Within rev-vdW-DF2//r2SCAN+rVV10, the reaction O-H* + O-SbCl2* → (O)2SbCl* + HCl (later ligand exchange; following O-H* + SbCl3 → O-SbCl2* + HCl; the grafted Sb is bonded to one O of the surface) on non-crystalline SiO2 with 4.1 surface OH per nm² (periodic surface cell, 1.45 nm²) (remark: r2SCAN+rVV10 missed its lab check on barriers; one patch of a glass that a learned potential made) is found to have an E_a, largest rise from a local minimum to a saddle point of 0.83 eV and a reverse activation barrier, largest minimum-to-saddle rise of 0.44 eV.